When platinum substituting for palladium (PtPd) in PdNi4Cu3 in P2/c, monoclinic (1 in 4) is calculated with r²SCAN+rVV10, the density of states within about 0.4 eV of the Fermi level is 0.866 states/eV per atom, the net spin moment of the cell is 11.15 μB and the largest spin moment on one atom is 0.726 μB.

We ran HSE on the (110) surface of half-Heusler TiNiSb (12.5 Å film) and found that its calculated band gap is 0.00 eV.

We ran PET-OMat-S (machine-learned potential) on Hf2Ni3CuAl2 in P3m1, trigonal and found that its formation energy is -0.57 eV per atom.

We ran EV93 on the (100) surface of BaCu2P2 in P4/nmm (4.2 Å film) and found that its density of states within about 0.2 eV of the Fermi level is 0.478 states/eV per atom.

When nitrogen substituting for sulfur (NS) (site 6 of 6) in ordered Hf0.5Ti0.5S1.5Se0.5 in Cm, monoclinic (1 in 18) is calculated with rVV10, the substitution energy is 1.05 eV.

When CaTi2Ga4 in I4/mmm, tetragonal is calculated with PET-OMat-S (machine-learned potential), the volume is 18.0 Å³ per atom.

When the (11-20) surface of Nb4AlC2As in P-6m2, hexagonal (8.0 Å film) is calculated with HSE12s, the work function is 3.78 eV.

We ran vdW-DF-cx on TaIr in I4_1/amd, tetragonal and found that its density of states within about 0.4 eV of the Fermi level is 0.600 states/eV per atom.